Calculated properties

orthorhombic GdAu4Si2 (Cmmm) by GGA-PBE -> volume per atom 18.7 Å³ per atom
Gd2NiSnO6 (P21/c) by r²SCAN -> bulk modulus B_0 174 GPa
wurtz-kesterite Cu2ZnSiS4 by r²SCAN -> shear modulus G 39 GPa, elastic modulus 101 GPa
hexagonal RbCoGe2O6 (P63/mcm), non-spin-polarized by r²SCAN+rVV10 -> calculated smallest direct gap 2.69 eV
orthorhombic CsZr2Se6 (Immm), wavelength: 633, thickness: 10 by r²SCAN, from the optical spectrum -> free-carrier plasma frequency ω_p 4.20 eV
tetragonal NaBrF2 (I-42d) by r²SCAN -> E_f -1.77 eV per atom
hexagonal Cs6AuSbTe (P-6) by an optimally tuned hybrid (PBE-based, with a spin-orbit correction) -> calculated band gap indirectness (E_dir − E_g) from the optimally tuned hybrid 0.00 eV
orthorhombic Ca3Cr2O5 (Immm) by r²SCAN -> E_f -2.71 eV per atom